DFT results

At the DFT-r2SCAN level, the strontium zinc germanide SrZnGe (P6_3/mmc, hexagonal) shows a wavelength (dip in reflectance) of 440 nm and a reflectance (dip in reflectance) of 32 %.
At the DFT-HSE06 level, K1 O6 Os1 Te1 (P312, trigonal) shows a calculated band gap of 2.08 eV.
According to r2SCAN+U, the lithium vanadium chloride LiVCl3 (C2/m, monoclinic) has a volume of 21.2 Å³/atom.
According to DFT-r2SCAN, the uranium chromium phosphide UCrP (P2_1/m, monoclinic) has a mean Bader charge (U) of 0.86 e, a mean Bader charge (Cr) of 0.63 e and a mean Bader charge (P) of -1.49 e.
According to DFT-r2SCAN, Ag3 Br2 F6 Os1 (C2/m, monoclinic) has a Neel temperature of 5.0 K, a mean field temperature of 7.5 K, a Curie Weiss temperature of -9.7 K, a magnon bandwidth of 1.5 meV, a fastest magnon speed of 0.94 km/s and a slowest magnon speed of 0.51 km/s.
According to DFT-HSE06, the rubidium thallium tin iodide RbTlSnI4 (I4mm, tetragonal) has a calculated band gap of 1.13 eV.
At the r2SCAN+rVV10 level, rhombohedral perovskite cesium germanium bromide shows a quadrupole coupling size (Ge) of 14.9 MHz, a highest NQR line (Ge) of 2.48 MHz, a field gradient Vzz (Br) of 28.8 ×10²¹ V/m², a field gradient's asymmetry (Br) of 0.01, a quadrupole coupling size (Br) of 215 MHz and a highest NQR line (Br) of 107 MHz.
At the r2SCAN+rVV10 level, the Ga-Al-Bi compound GaAlBi2 (I-42d, tetragonal) shows a states at Fermi level with spin-orbit coupling of 0.03 per eV per atom.
According to DFT-r2SCAN, the Ni-Pt-Zn compound Ni4Pt3Zn (C2, monoclinic) has a states at Fermi level with spin-orbit coupling of 1.00 per eV per atom and a cohesive energy with spin-orbit coupling of 4.54 eV/atom.
At the DFT-r2SCAN level, As1 Hf1 Sb1 Ti1 (P-3m1, trigonal) shows an absorption of a small sphere in water (400 to 700 nm) of 13 μm²/μm³ and an absorption of a small sphere in water (700 to 1350 nm) of 5.9 μm²/μm³.
According to DFT-r2SCAN, Ba2MgZn (P4/mmm) has a field gradient's asymmetry (Zn) of 0.00, a quadrupole coupling size (Zn) of 0.746 MHz and a highest NQR line (Zn) of 0.224 MHz.
At the DFT-r2SCAN level, the Fe-Pd-Pt-Cu compound Fe2PdPt4Cu (P4mm, tetragonal) shows an electrons per atom (filled shells, Fe 3d) of 6.5, a band centre from the Fermi level (filled shells, Fe 3d) of -3.40 eV, an electrons per atom (filled shells, Pd 4d) of 9.3, a band centre from the Fermi level (filled shells, Pd 4d) of -2.62 eV, an electrons per atom (filled shells, Pt 5d) of 9.0 and a band centre from the Fermi level (filled shells, Pt 5d) of -3.43 eV.
At the DFT-r2SCAN level, Pd2PtAl2 (Cmc21) shows a calculated band gap of 0.00 eV.
According to DFT-r2SCAN, the 155Gd Mössbauer spectrum of RbGdP4O12 (P21/c) has an isomer shift against a source in SmPd3 (Gd) of 0.61 mm/s, a quadrupole coupling (Gd) of 4.59 mm/s, a field gradient Vzz (Gd) of 10.4 ×10²¹ V/m² and a field gradient's asymmetry (Gd) of 0.89.
At the DFT-r2SCAN level, Y2NiZnC (P4/mmm) shows a reflectance (450 nm) of 49 %, a reflectance (550 nm) of 52 %, a reflectance (633 nm) of 47 % and a reflectance (650 nm) of 47 %.
According to DFT-r2SCAN, ScCu2Zn (Fm-3m) has a bulk modulus of 112 GPa.